## Zr3CuAu2Ga3Sn3 (space group P-1, #2), (010) in-plane biaxial strain of -2%
HSE06 results
DOS within ~0.4 eV of EF: 0.317 states/eV per atom
energy relative to the unstrained structure: 8.202 meV atom⁻¹
average of the two in-plane principal stresses (tension taken as positive): -3.393 GPa